Computed values

formula & symmetry & functional & p-type doping limit above G0W0's valence-band top [eV] & n-type doping limit below G0W0's conduction-band bottom [eV] \\
\hline
BaSe₃ & P4̄2₁m & r2SCAN+rVV10 for the defects, against the other code's G0W0 band edges & 0.14 & 0.09 \\
Aurivillius-phase CaBi₂Ta₂O₉ & Cmc2₁ & r2SCAN for the defects, against the other code's G0W0 band edges & 1.74 & 1.20 \\